{"compound": "K2AgFeCl6", "space_group": "P21/c", "method": "r2SCAN+rVV10", "net spin moment [μB/atom]": 0.0}
{"compound": "BaPdC2", "space_group": "P4/nmm", "method": "r2SCAN meta-GGA", "calculated band gap [eV]": 1.1}
{"compound": "TiBO₃", "space_group": "C2/c", "method": "r2SCAN+U+rVV10", "density [g cm⁻³]": 3.76, "E_hull (compound itself excluded from the hull) [meV atom⁻¹]": -77}
{"compound": "FeAl₃O₆", "space_group": "R3̄c", "method": "r2SCAN+U", "net spin moment [μB/atom]": 0.0}
{"compound": "Ba₂YSc₃O₈", "space_group": "P4/mmm", "method": "DFT (PBE)", "density [g cm⁻³]": 5.11, "E_hull (compound itself excluded from the hull) [meV atom⁻¹]": 5, "cohesion energy [eV per atom]": 6.53}
{"compound": "NaMnNi₂P₂", "space_group": "P3̄m1", "method": "r2SCAN meta-GGA", "density [g cm⁻³]": 4.78, "E_hull (compound itself excluded from the hull) [meV atom⁻¹]": 76, "cohesion energy [eV per atom]": 3.95, "D(EF) [per eV per atom]": 0.32}
{"compound": "Tl₅AuI₄", "space_group": "P4/m", "method": "r2SCAN+rVV10", "calculated band gap [eV]": 1.1}
{"compound": "Tl₂Te", "space_group": "P3̄m1", "method": "r2SCAN+rVV10", "net spin moment [μB/atom]": 0.0}
{"compound": "AgCdGaSe3", "space_group": "C2221", "method": "r2SCAN meta-GGA", "net spin moment [μB/atom]": 0.0}
{"compound": "BaSrGaTaO₆", "space_group": "F4̄3m", "system": "start: r²SCAN", "method": "G0W0 from r2SCAN", "minimum direct G0W0 band gap (r2SCAN starting point) [eV]": 6.07, "smallest vertical gap minus band gap by single-shot GW on r2SCAN orbitals [eV]": 0.00}
{"compound": "Cu₃Mn₂In₃Te₈", "space_group": "C2", "method": "r2SCAN meta-GGA", "average volume per atom [A^3/atom]": 31}
{"compound": "Co₃Ni", "space_group": "Pnma", "method": "r2SCAN meta-GGA", "average volume per atom [A^3/atom]": 11}